{"compound": "Cl at the bcc Mo Σ5 (210)[001] symmetric tilt GB", "system": "solute concentration at the boundary of 1 atom/0.89 nm²", "method": "r2SCAN meta-GGA", "remark": "this method missed its lab check", "segregation energy from a substitutional site in bulk Mo (negative if bound) (most stable site) [eV]": -2.71}